Computed values

[MACE-MPA-0 (machine-learned potential)] PdPt2NiSiGe (space group P3m1), 2:2 superlattice: formation energy = -0.46 eV per atom
[PET-OMAD-S (machine-learned potential)] VWIr4 (space group P2/c), 2:2 superlattice: formation energy = -0.33 eV per atom